crystal; system; theory; remark; result
bare Pt(111); ordered monolayer of the thiol C10H5F17S (R-SH → RS* + ½ H2, R = 1H,1H,2H,2H-perfluorodecyl); BEEF-vdW on rev-vdW-DF2 geometries; "not checked against measurements; a small difference, which magnifies errors"; "reaction energy per additional molecule as coverage goes from 2.50 to 3.00 nm⁻² (negative if favourable) -0.7 eV; reaction energy per additional molecule as coverage goes from 3.00 to 3.75 nm⁻² (negative if favourable) -2.4 eV"
bare rutile TiO2(110); ordered monolayer of the thiol C6H6S (R-SH → RS* + H*, R = phenyl, H* on a surface anion); rev-vdW-DF2; "not checked against measurements; sensitive to the slab's thickness; a small difference, which magnifies errors; at one density or more, not every molecule is bonded to the surface; at one density or more, protons moved, so the layer isn't quite the equation's product"; reaction energy per additional molecule as coverage goes from 3.49 to 5.23 nm⁻² (negative if favourable) -0.5 eV
pristine (111) facet of Ni; ordered monolayer of the phosphonic acid C11H25O3P (R-PO(OH)2 → RPO3H* + ½ H2, R = undecyl); r²SCAN+rVV10 on rev-vdW-DF2 geometries; "not checked against measurements; a small difference, which magnifies errors"; "reaction energy per additional molecule as coverage goes from 3.21 to 3.85 nm⁻² (negative if favourable) -2.6 eV; reaction energy per additional molecule as coverage goes from 3.85 to 4.81 nm⁻² (negative if favourable) -3.0 eV"
unmodified GaN (10-10) surface; ordered monolayer of the thiol C12H23F3S (R-SH → RS* + H*, R = 12,12,12-trifluorododecyl, H* on a surface anion); rev-vdW-DF2; "not checked against measurements; a small difference, which magnifies errors"; "reaction energy per additional molecule as coverage goes from 2.43 to 3.04 nm⁻² (negative if favourable) -4.0 eV; reaction energy per additional molecule as coverage goes from 3.04 to 4.06 nm⁻² (negative if favourable) -3.6 eV"
bare rutile SnO₂(110); ordered monolayer of the phosphonic acid C4H11O3P (R-PO(OH)2 → RPO3H* + H*, R = butyl, H* on a surface anion); BEEF-vdW on rev-vdW-DF2 geometries; "not checked against measurements; sensitive to the slab's thickness; a small difference, which magnifies errors; at one density or more, a proton has passed between the heads, so the equation gives their average form; at one density or more, protons moved, so the layer isn't quite the equation's product"; reaction energy per additional molecule as coverage goes from 2.33 to 3.11 nm⁻² (negative if favourable) -1.9 eV
pristine (111) facet of Pd; ordered monolayer of the phosphonic acid C8H19O3P (R-PO(OH)2 → RPO3H* + ½ H2, R = octyl); BEEF-vdW on rev-vdW-DF2 geometries; "not checked against measurements; r2SCAN+rVV10's magnetism here may be an artefact; a small difference, which magnifies errors; at one density or more, without spin, though the layer may be magnetic"; reaction energy per additional molecule as coverage goes from 3.81 to 4.36 nm⁻² (negative if favourable) -0.7 eV
bare Cu(100); ordered monolayer of the sulfonic acid C6H6O3S (R-SO3H → RSO3* + ½ H2, R = phenyl); optB88-vdW on rev-vdW-DF2 geometries; "not checked against measurements; a small difference, which magnifies errors"; "reaction energy per additional molecule as coverage goes from 3.94 to 4.51 nm⁻² (negative if favourable) -1.9 eV; reaction energy per additional molecule as coverage goes from 4.51 to 5.26 nm⁻² (negative if favourable) -0.1 eV"
bare wurtzite ZnO(10-10); ordered monolayer of the carboxylic acid C12H25NO2 (R-COOH → RCOO* + H*, R = 11-aminoundecyl, H* on a surface anion); rev-vdW-DF2; "not checked against measurements; a small difference, which magnifies errors"; "reaction energy per additional molecule as coverage goes from 2.98 to 3.98 nm⁻² (negative if favourable) -2.1 eV; reaction energy per additional molecule as coverage goes from 3.98 to 4.47 nm⁻² (negative if favourable) -2.7 eV"
Si(111), with one OH on each top Si atom; ordered monolayer of the aminosilane C16H37NSi (O-H* + R-SiMe2(NMe2) → O-SiMe2R* + HNMe2, R = dodecyl); rev-vdW-DF2; "not checked against measurements; a small difference, which magnifies errors"; reaction energy per additional molecule as coverage goes from 2.23 to 2.61 nm⁻² (negative if favourable) -1.7 eV
bare Co(0001); ordered monolayer of the carboxylic acid C7HF5O2 (R-COOH → RCOO* + ½ H2, R = pentafluorophenyl); optB88-vdW on rev-vdW-DF2 geometries; "not checked against measurements; a small difference, which magnifies errors"; "reaction energy per additional molecule as coverage goes from 2.72 to 3.17 nm⁻² (negative if favourable) -3.0 eV; reaction energy per additional molecule as coverage goes from 3.17 to 3.81 nm⁻² (negative if favourable) -2.3 eV"
bare θ-TaN(0001), ending in Ta; ordered monolayer of the thiol C12H26S (R-SH → RS* + ½ H2, R = dodecyl); rev-vdW-DF2; "not checked against measurements; the uncoated surface has a lower, rebuilt form; a small difference, which magnifies errors"; "reaction energy per additional molecule as coverage goes from 3.84 to 4.48 nm⁻² (negative if favourable) -3.9 eV; reaction energy per additional molecule as coverage goes from 4.48 to 5.38 nm⁻² (negative if favourable) -1.9 eV"
pristine (111) facet of Al; ordered monolayer of the phosphonic acid C2H7O3P (R-PO(OH)2 → RPO3H* + ½ H2, R = ethyl); r²SCAN+rVV10 on rev-vdW-DF2 geometries; "not checked against measurements; a thicker slab binds a little more weakly; a small difference, which magnifies errors"; "reaction energy per additional molecule as coverage goes from 3.63 to 4.15 nm⁻² (negative if favourable) -2.4 eV; reaction energy per additional molecule as coverage goes from 4.15 to 4.84 nm⁻² (negative if favourable) -2.2 eV"
bare rutile GeO₂(110); ordered monolayer of the sulfonic acid C12H26O3S (R-SO3H → RSO3* + H*, R = dodecyl, H* on a surface anion); r²SCAN+rVV10 on rev-vdW-DF2 geometries; "not checked against measurements; sensitive to the slab's thickness; a small difference, which magnifies errors; at one density or more, not every molecule is bonded to the surface"; reaction energy per additional molecule as coverage goes from 3.74 to 4.20 nm⁻² (negative if favourable) -0.7 eV